Computed values

Crystal  Space group  System  Functional  Remark  Result
HfSn₂O₆  Cm, No. 8  -  HSE06  -  calculated band gap 3.72 eV
Ba2Cu  I4/mmm  -  r²SCAN+SOC  doubtful: it includes the strain energy of another functional's geometry  E_f 0.04 eV per atom
SrBi₂HfO₆  R3, No. 146  at 4 gigapascals  r²SCAN+D3(BJ)  -  min. optical phonon freq. at Γ (imag. as negative) 83.47 cm⁻¹; ⟨ε∞⟩ 5.255; orientationally averaged refractive index in the long-wavelength limit 2.292; optical anisotropy Δn (ne − no) -0.084
ordered Ge₀.₅Sn₀.₅S₀.₅Se₀.₅  R-3m, No. 166  -  r2SCAN  -  calculated density 5.382 g/cm³; mean distance to the closest neighbouring atom 2.816 Å; lattice parameter along the a axis 4.036 Å; length of lattice vector c 39.68 Å; average nearest-neighbor distance at the 6-coordinate Ge site 2.794 Å